Simulation summary

We ran HSE on a neutral vacant Ni site in NiIr3 in P4/mmm, tetragonal (cell size N_atoms = 32) and found that its density of states within about 0.4 eV of the Fermi level is 0.673 states/eV per atom.

When a neutral Pt vacancy (site 1 of 3) in Pt5Cu in Cmmm (36-atom cell) is calculated with MS-PBEl, the density of states within about 0.4 eV of the Fermi level is 1.093 states/eV per atom.

We ran DFT-LDA on the (010) surface plane of Al2Ga4Ca3 in C2/m, monoclinic (t_film = 8.8 Å) and found that its theoretical band gap is 0.00 eV.

When the (001) surface plane of MoNb2Ge6 in C222, orthorhombic (t_film = 6.7 Å) is calculated with HSE, the density of states within about 0.2 eV of the Fermi level is 0.644 states/eV per atom.

We ran r²SCAN on Pb substituting for Sb in a sheet of ScSbSe3 (1/4 substitution) and found that its lattice constant a is 3.925 Å, its lattice constant b is 7.058 Å, its height between the outermost atoms is 6.603 Å, its mean distance from the doped site to its 3 nearest neighbours is 2.830 Å and its change in area per atom is 0.698 %.

When the (101) surface plane of Cu2Ag5 in I4/mmm, tetragonal (t_film = 11.3 Å) is calculated with PET-MAD-S 1.6 (machine-learned potential), the surface energy is 1.19 J/m².

We ran optPBE-vdW on the (110) surface plane of CoRu3V4 in P4/mmm, tetragonal (t_film = 10.5 Å) and found that its net magnetic moment is 0.19 μB per atom.

We ran r²SCAN on TaNbWCo9 in C2 and found that its density of states within about 0.4 eV of the Fermi level is 0.763 states/eV per atom.

When AlZnNi4Hf2 in P-3m1, trigonal is calculated with HSE, the density of states within about 0.4 eV of the Fermi level is 0.466 states/eV per atom.

When neutral Si on the Te site in Sc5Si2Te in Fmmm, orthorhombic (vs. pure elements, 32 atoms/cell) is calculated with HSE (remark: doubtful: it includes the strain energy of another functional's geometry), the formation energy is 0.68 eV.

We ran GGA-PBEsol on SnPt7Sb2 in I4/mmm, tetragonal and found that its bulk modulus is 194 GPa.

When neutral Pt on the Se site (site 3 of 6) in Pt4TiS4Se6 in P3m1, trigonal (cell size N_atoms = 45) is calculated with HSE06+D3(BJ), the density of states within about 0.4 eV of the Fermi level is 0.102 states/eV per atom.

When Mn8Co in I4/mmm is calculated with GGA-PBEsol (remark: not the ground state; doubtful), the volume is 10.3 Å³ per atom.

When SnCd2SeS3 in P1, triclinic is calculated with GGA-PBEsol, the theoretical band gap is 1.03 eV.

When the (010) surface plane of CaBaSi in Pnma, orthorhombic (t_film = 10.0 Å) is calculated with r2SCAN+D3(BJ)-ATM, the surface energy is 0.79 J/m².

When a neutral vacant Pd site (site 5 of 5) in ZnPd14Sc in P4/mmm, tetragonal (cell size N_atoms = 32) is calculated with MS-PBEl, the density of states within about 0.4 eV of the Fermi level is 1.054 states/eV per atom.